compound, symmetry, system, method, remark, result
trigonal Cs2HfF6(10-10) slab, "P-3m1, no. 164", "outermost layer Cs, subsurface F", DFT-r2SCAN, -, isotropic surface stress f (tensile positive) 0.2 N/m
Mg4Al, Immm, "(011) surface, ending in Mg over Mg and Al", DFT-r2SCAN, -, isotropic surface stress f (tensile positive) 0.6 N/m
ilmenite-type LiNbO3, -, -, r2SCAN with HSE06 band edges, only lower bounds, n-type Fermi-level limit below the conduction band edge 0.76 eV
monoclinic V3Te4(100) slab, "C2/m, no. 12", "outermost layer half a plane of V, subsurface Te", DFT-r2SCAN, -, μ_loc (topmost V atoms) 0.61 μ_B
monoclinic SnIrS(100) slab, "P2_1/c, no. 14", "outermost layer S, subsurface Ir", DFT-r2SCAN, -, depth of empty surface states below the conduction band minimum 0.16 eV; isotropic surface stress f (tensile positive) 1.0 N/m
monoclinic GaAl2As3, "Cc, no. 9", "Si substitutional on Al (SiAl), Wyckoff position 4a (0.0, 0.25, 0.5)", r2SCAN with HSE06 band edges, further charges may be stable, ε(-1/+1) − Ev 2.03 eV; Ec − ε(-1/+1) 0.05 eV
tetragonal ordered Hg0.25Cd0.75Te, "I-42m, no. 121", "In substitutional on Cd (InCd), 2b (0, 0, 0.5)", DFT-HSE06, -, ε(0/+1) − Ev 1.15 eV; Ec − ε(0/+1) 0.00 eV
tetragonal Sr2MgReO6(001) slab, "I4/m, no. 87", "outermost layer half a plane of Sr2O2, subsurface MgReO4", DFT-r2SCAN, -, μ_loc (topmost Re atoms) 0.38 μ_B